Computed values

optB88-vdW run on lithium hafnium chloride in R-3, ε = -3% along [11-20], all other strain components zero finished: E_strained − E_unstrained = 3.508 meV/atom, applied uniaxial stress (σ > 0 for tension) = -1.789 GPa
DFT (PBEsol) run on Cd₂Mg₄SeTe₅ in P1 finished: bulk modulus B_0 = 39 GPa
MS0 run on AlNiSc₂ in P4/mmm finished: mean density of states in a window of roughly ±0.2 eV centred on E_F = 0.543 states/eV per atom, mean Fermi velocity ⟨v_F⟩ = 4.000 10⁵ m/s
PET-OMAD-S (machine-learned potential) run on As₄Mg₃P₂Sr₃ in P-62m (remark: doubtful: the cells may differ in a second way, such as a distortion that only some of them made, so their differences needn't come from the stated change; without LO-TO splitting) finished: highest-frequency Γ mode without LO–TO splitting = 393 cm-1
PET-OMat-S (machine-learned potential) run on Co₂Si₂Ta in I4/mmm finished: G_Hill = 92.96 GPa, polycrystalline Young's modulus (Hill) = 242.4 GPa, elastic stiffness constant C11 = 303.5 GPa, elastic stiffness constant C12 = 159.8 GPa, elastic stiffness constant C13 = 147.2 GPa, elastic stiffness constant C33 = 339.7 GPa
r2SCAN meta-GGA run on In₂MgS₂Te₂ in C2 finished: mass density = 4.401 g/cm^3, mean nearest-neighbor separation = 2.571 Å, cell length a = 8.425 Å, unit-cell edge length b = 11.64 Å, lattice constant c = 6.003 Å, β (conventional cell) = 132.7 °
EDIP (force field) run on 2H-silicon carbide, sheared by +2.25% between the [11-20] and [1-100] axes finished: E_strained − E_unstrained = 2.519 meV/atom, shear stress = 3.465 GPa
PBEsol+DMFT run on N₂TiWZr₂ in Amm2 finished: computed VBM–CBM gap = 0.00 eV